SnGe4Se4Te in Cm, neutral germanium-site vacancy (site 3 of 4), 30-atom host supercell, chemical potentials taken from the elemental phases | r2SCAN (remark: doubtful: it includes the strain energy of another functional's geometry) | defect formation enthalpy ΔHf: -0.1 eV
CuAuCs2Se2 in C2/m, neutral oxygen interstitial, cell size N_atoms = 36 | DSH | theoretical max. energy gap near EF: 3.593 eV | theoretical occupied-unoccupied gap: 3.593 eV
Zn4SSe3 in P-43m, chlorine-on-sulfur substitution, substitution level 1/4 | HSE06 | theoretical max. energy gap near EF: 2.421 eV | theoretical occupied-unoccupied gap: 0.000 eV
PdK2F3Cl in Amm2, silver-on-palladium substitution, substitution level 1/4 | r2SCAN | ΔE_sub: 0.7 eV